Computed values

[r2SCAN] Si₂Ti (Cmcm), hydrogen in an interstitial position (Hᵢ), energetically preferred site, H with 2 Si and 2 Ti neighbors (remark: rough, from a coarse k-mesh): relaxation volume = 3.0 Å³
[DD-r²SCAN] BN (F-43m), Ni on B's site, in its lowest form at each charge (remark: not checked against measurements): relaxation volume (charge -1, Fermi level at the valence band top) = 9.7 Å³, relaxation volume (charge -1, Fermi level at the conduction band bottom) = 9.1 Å³, slope of the formation energy with tensile biaxial strain in the (001) plane (charge -1, Fermi level at the valence band top) = -389 meV/%, slope of the formation energy with tensile strain under uniaxial stress along [110] (charge -1, Fermi level at the valence band top, minimum over orientations) = -220 meV/%, slope of the formation energy with tensile strain under uniaxial stress along [110] (charge -1, Fermi level at the valence band top, maximum over orientations) = -173 meV/%
[HSE06] C (Fd-3m), substitutional arsenic impurity (As_C), minimum-energy configuration at every charge state: relaxation volume (charge 0) = 11.6 Å³, slope of the formation energy with tensile biaxial strain in the (001) plane (charge 0) = -598 meV/%, slope of the formation energy with tensile strain under uniaxial stress along [110] (charge 0, minimum over orientations) = -337 meV/%, slope of the formation energy with tensile strain under uniaxial stress along [110] (charge 0, maximum over orientations) = -255 meV/%
[r2SCAN] GaP, nitrogen–oxygen defect pair (N_P–O_P), minimum-energy configuration at every charge state (remark: not checked against measurements): relaxation volume (charge -1, Fermi level at the valence band top) = -35.3 Å³, relaxation volume (charge -1, Fermi level at the conduction band bottom) = -32.2 Å³, slope of the formation energy with tensile biaxial strain in the (001) plane (charge -1, Fermi level at the valence band top, minimum over orientations) = 162 meV/%, slope of the formation energy with tensile biaxial strain in the (001) plane (charge -1, Fermi level at the valence band top, maximum over orientations) = 328 meV/%, slope of the formation energy with tensile strain under uniaxial stress along [110] (charge -1, Fermi level at the valence band top, minimum over orientations) = 20 meV/%, slope of the formation energy with tensile strain under uniaxial stress along [110] (charge -1, Fermi level at the valence band top, maximum over orientations) = 159 meV/%
[r2SCAN] rutile GeO2 (P42/mnm), Zn on Ge's site, in its lowest form at each charge (remark: not checked against measurements): relaxation volume (charge -1, Fermi level at the valence band top) = 5.5 Å³, relaxation volume (charge -1, Fermi level at the conduction band bottom) = -2.7 Å³
[PBEsol] AlN, tungsten in an interstitial position (Wᵢ), in the energetically most favorable arrangement on its migration route (remark: not checked against measurements): relaxation volume (charge +2, Fermi level at the valence band top) = 15.9 Å³, relaxation volume (charge +2, Fermi level at the conduction band bottom) = 29.1 Å³
[r2SCAN] hexagonal La₂O₃, carbon replacing lanthanum (C_La), minimum-energy configuration at every charge state (remark: the same atoms are lower as another defect; not checked against measurements): relaxation volume (charge -3, Fermi level at the valence band top) = 21.3 Å³, relaxation volume (charge -3, Fermi level at the conduction band bottom) = 20.4 Å³
[r²SCAN (VASP)] AsGa (F-43m), B substituting for Ga at the (111) coherent twin boundary, rotation twin, q = 0: relaxation volume (far from the fault) = -21.0 Å³